DFT results

With DFT (PBEsol), we obtain for the (11-20) surface of calcium platinum phosphide CaPtP in P-6m2 (22.1 Å thick) a work function of 4.13 eV.
With r2SCAN meta-GGA, we obtain for the (100) surface of barium copper aluminum silicide BaCuAlSi2 in I-4m2 (8.7 Å thick) a work function of 3.28 eV.